Calculations on gaseous MgI2 (name: magnesium diiodide) with binary-encounter-Bethe (BEB) theory on G0W0 levels//ωB97X-D3(BJ) (remark: not checked against measurements) yield a peak position of the electron-impact ionization cross section of 50 eV.

Calculations on gaseous GeEt4 (name: tetraethylgermane) with binary-encounter-Bethe (BEB) theory on G0W0 levels//ωB97X-D3(BJ) (remark: not checked against measurements) yield a peak position of the electron-impact ionization cross section of 69 eV.

Calculations on gaseous SnH3(OMe) (name: trihydrido(methoxo)tin) with binary-encounter-Bethe (BEB) theory on G0W0 levels//ωB97X-D3(BJ) (remark: not checked against measurements) yield a peak position of the electron-impact ionization cross section of 70 eV.

Calculations on gaseous Se(tBu)2 (name: bis(tert-butyl)selenium) with binary-encounter-Bethe (BEB) theory on Hartree-Fock orbitals with an ωB97M-V threshold (remark: not checked against measurements) yield a peak position of the electron-impact ionization cross section of 71 eV.

With binary-encounter-Bethe (BEB) theory on G0W0 levels//ωB97X-D3(BJ), we obtain for gaseous Te(tBu)Cl (name: (tert-butyl)chlorotellurium) (remark: not checked against measurements) a peak position of the electron-impact ionization cross section of 65 eV.

With binary-encounter-Bethe (BEB) theory on G0W0 levels//ωB97X-D3(BJ), we obtain for gaseous Bi(OMe)2 (name: dimethoxobismuth) (remark: not checked against measurements) a peak position of the electron-impact ionization cross section of 73 eV.

Calculations on gaseous GaFBr2 (name: dibromofluorogallium) with binary-encounter-Bethe (BEB) theory on G0W0 levels//ωB97X-D3(BJ) (remark: not checked against measurements) yield a peak position of the electron-impact ionization cross section of 75 eV.

Calculations on gaseous S2Cl2 (name: disulfur dichloride) with binary-encounter-Bethe (BEB) theory on G0W0 levels//ωB97X-D3(BJ) (remark: not checked against measurements) yield a peak position of the electron-impact ionization cross section of 66 eV.

Calculations on gaseous BF(OH2) (name: aquafluoroboron) with binary-encounter-Bethe (BEB) theory on G0W0 levels//ωB97X-D3(BJ) (remark: not checked against measurements) yield a peak position of the electron-impact ionization cross section of 90 eV.

Calculations on gaseous Ni(allyl) (name: (allyl)nickel) with binary-encounter-Bethe (BEB) theory on Hartree-Fock orbitals with an ωB97M-V threshold (remark: not checked against measurements; its ionization threshold is unsure) yield a peak position of the electron-impact ionization cross section of 82 eV.

Calculations on gaseous GaCl2(StBu) (name: (tert-butanethiolato)dichlorogallium) with binary-encounter-Bethe (BEB) theory on G0W0 levels//ωB97X-D3(BJ) (remark: not checked against measurements) yield a peak position of the electron-impact ionization cross section of 70 eV.

Calculations on gaseous InOI (name: iodooxoindium) with binary-encounter-Bethe (BEB) theory on G0W0 levels//ωB97X-D3(BJ) (remark: not checked against measurements) yield a peak position of the electron-impact ionization cross section of 70 eV.

Calculations on gaseous ClNO (name: nitrosyl chloride) with binary-encounter-Bethe (BEB) theory on G0W0 levels//ωB97X-D3(BJ) (remark: not checked against measurements) yield a peak position of the electron-impact ionization cross section of 80 eV.

With binary-encounter-Bethe (BEB) theory on G0W0 levels//ωB97X-D3(BJ), we obtain for gaseous S(OH)(OtBu) (name: (tert-butoxo)(hydroxo)sulfur) (remark: not checked against measurements) a peak position of the electron-impact ionization cross section of 77 eV.

With binary-encounter-Bethe (BEB) theory on G0W0 levels//ωB97X-D3(BJ), we obtain for gaseous SiH2(NiPr2) (name: (diisopropylamido)dihydridosilicon) (remark: not checked against measurements) a peak position of the electron-impact ionization cross section of 70 eV.

Calculations on gaseous Sn(O)Me (name: methyloxotin) with binary-encounter-Bethe (BEB) theory on G0W0 levels//ωB97X-D3(BJ) (remark: not checked against measurements) yield a peak position of the electron-impact ionization cross section of 68 eV.

With binary-encounter-Bethe (BEB) theory on Hartree-Fock orbitals with an ωB97M-V threshold, we obtain for gaseous S(NEtMe)2 (name: bis(ethylmethylamido)sulfur) (remark: not checked against measurements) a peak position of the electron-impact ionization cross section of 75 eV.

Calculations on gaseous Al(CF3)3 (name: tris(trifluoromethyl)aluminium) with binary-encounter-Bethe (BEB) theory on Hartree-Fock orbitals with an ωB97M-V threshold (remark: not checked against measurements; its ionization threshold is unsure) yield a peak position of the electron-impact ionization cross section of 120 eV.

With binary-encounter-Bethe (BEB) theory on G0W0 levels//ωB97X-D3(BJ), we obtain for gaseous InMeEt (name: ethyl(methyl)indium) (remark: not checked against measurements) a peak position of the electron-impact ionization cross section of 70 eV.

Calculations on gaseous Se(NMe2) (name: (dimethylamido)selenium) with binary-encounter-Bethe (BEB) theory on G0W0 levels//ωB97X-D3(BJ) (remark: not checked against measurements) yield a peak position of the electron-impact ionization cross section of 66 eV.

With binary-encounter-Bethe (BEB) theory on G0W0 levels//ωB97X-D3(BJ), we obtain for gaseous SnCl2(OH)2 (name: dichlorodihydroxotin) (remark: not checked against measurements) a peak position of the electron-impact ionization cross section of 77 eV.

With binary-encounter-Bethe (BEB) theory on G0W0 levels//ωB97X-D3(BJ), we obtain for gaseous [MgF2]2 (name: magnesium difluoride dimer) (remark: not checked against measurements) a peak position of the electron-impact ionization cross section of 104 eV.

Calculations on gaseous SiF2(SH) (name: difluoro(sulfanyl)silicon) with binary-encounter-Bethe (BEB) theory on G0W0 levels//ωB97X-D3(BJ) (remark: not checked against measurements) yield a peak position of the electron-impact ionization cross section of 82 eV.

With binary-encounter-Bethe (BEB) theory on G0W0 levels//ωB97X-D3(BJ), we obtain for gaseous SiMe3(vinyl) (name: vinyltrimethylsilane) (remark: not checked against measurements) a peak position of the electron-impact ionization cross section of 69 eV.

Calculations on gaseous Sb(OEt)3 (name: triethoxoantimony) with binary-encounter-Bethe (BEB) theory on G0W0 levels//ωB97X-D3(BJ) (remark: not checked against measurements) yield a peak position of the electron-impact ionization cross section of 77 eV.

Calculations on gaseous SO2Br (name: bromodioxosulfur) with binary-encounter-Bethe (BEB) theory on G0W0 levels//ωB97X-D3(BJ) (remark: not checked against measurements) yield a peak position of the electron-impact ionization cross section of 80 eV.

Calculations on gaseous GeCl4 (name: germanium tetrachloride) with binary-encounter-Bethe (BEB) theory on G0W0 levels//ωB97X-D3(BJ) (remark: not checked against measurements) yield a peak position of the electron-impact ionization cross section of 68 eV.

Calculations on gaseous AlCl(NMe2)2 (name: chlorobis(dimethylamido)aluminium) with binary-encounter-Bethe (BEB) theory on G0W0 levels//ωB97X-D3(BJ) (remark: not checked against measurements) yield a peak position of the electron-impact ionization cross section of 72 eV.

With binary-encounter-Bethe (BEB) theory on G0W0 levels//ωB97X-D3(BJ), we obtain for gaseous Sn(NH2) (name: amidotin) (remark: not checked against measurements) a peak position of the electron-impact ionization cross section of 54 eV.

With binary-encounter-Bethe (BEB) theory on G0W0 levels//ωB97X-D3(BJ), we obtain for gaseous AsH(SiH3) (name: hydrido(silyl)arsenic) (remark: not checked against measurements) a peak position of the electron-impact ionization cross section of 55 eV.

With binary-encounter-Bethe (BEB) theory on G0W0 levels//ωB97X-D3(BJ), we obtain for gaseous AlHFCl (name: chlorofluorohydridoaluminium) (remark: not checked against measurements) a peak position of the electron-impact ionization cross section of 76 eV.

With binary-encounter-Bethe (BEB) theory on G0W0 levels//ωB97X-D3(BJ), we obtain for gaseous SnMe(NMe2) (name: (dimethylamido)(methyl)tin) (remark: not checked against measurements) a peak position of the electron-impact ionization cross section of 65 eV.